{"formula": "AgIn4SbSe8", "sg": "#160", "case": "neutral missing Se atom (next to 3 In and 1 Sb), supercell size: 28 atoms, reference: pure elements", "xc": "r2SCAN+SOC", "remark": "doubtful: it includes the strain energy of another functional's geometry", "E_form [eV]": 1.30}